With HSE, we obtain for interstitial Cl in amorphous Hf2Si2O5N2 (mean over sites) (remark: this method missed its lab check in oxides; a learned potential made the glass; only 1 of 6 sites gave a value) a vertical level above valence band (charge +1 to 0) of 4.44 eV, a vertical level below conduction band (charge +1 to 0) of 0.18 eV, a vertical level above valence band (charge -1 to 0) of 0.21 eV and a vertical level below conduction band (charge -1 to 0) of 4.09 eV. With HSE, we obtain for a Ga atom occupying a Si site in amorphous Si–N (42.9 at.% Si and 57.1 at.% N) (avg. over sites) (remark: this method missed its lab check in oxides; a learned potential made the glass; only 2 of 6 sites gave a value) a vertical level above valence band (charge 0 to -1) of 1.83 eV and a vertical level below conduction band (charge 0 to -1) of 2.62 eV. Calculations on a S atom occupying an Al site in amorphous O0.6Al0.4 (avg. over sites) with HSE (remark: this method missed its lab check; a learned potential made the glass) yield a vertical level above valence band (charge +2 to +1) of 2.99 eV, a vertical level below conduction band (charge +2 to +1) of 2.47 eV, a vertical level above valence band (charge 0 to +1) of 0.35 eV and a vertical level below conduction band (charge 0 to +1) of 5.11 eV. Calculations on a Bi atom occupying an Al site in amorphous O0.625Al0.25Hf0.125 (avg. over sites) with HSE (remark: this method missed its lab check; a learned potential made the glass) yield a vertical level above valence band (charge +2 to +1) of 3.28 eV, a vertical level below conduction band (charge +2 to +1) of 2.45 eV, a vertical level above valence band (charge +1 to +2) of 0.28 eV, a vertical level below conduction band (charge +1 to +2) of 5.45 eV, a vertical level above valence band (charge +1 to 0) of 2.90 eV and a vertical level below conduction band (charge +1 to 0) of 2.83 eV. With HSE, we obtain for a Bi atom occupying a Hf site in amorphous O0.6667Hf0.3333 (avg. over sites) (remark: this method missed its lab check; a learned potential made the glass) a vertical level above valence band (charge +1 to 0) of 3.16 eV, a vertical level below conduction band (charge +1 to 0) of 2.46 eV, a vertical level above valence band (charge 0 to +1) of 0.64 eV, a vertical level below conduction band (charge 0 to +1) of 4.97 eV, a vertical level above valence band (charge 0 to -1) of 2.56 eV and a vertical level below conduction band (charge 0 to -1) of 3.06 eV.